DFT results

Task: estimate the HSE06 result for NaLiSnO3 (C2) (remark: doubtful: it includes the strain energy of another functional's geometry).
Answer: mixing energy relative to Na2SnO3 and Li2SnO3 in the C2/c structure 44.07 meV/atom

Q: What does HSE06 give for ordered Na1.5Li0.5SnO3 (P1) (remark: doubtful: it includes the strain energy of another functional's geometry)?
A: The mixing energy relative to Na2SnO3 and Li2SnO3 in the C2/c structure is 18.12 meV/atom.